Calculated properties

| compound | symmetry | theory | remark | a [Å] | c-axis length [Å] |
|---|---|---|---|---|---|
| BaMgZn2 | R3m | r²SCAN | doubtful: the k-mesh, or the interpolation on it, may be too coarse | 4.501 | 18.78 |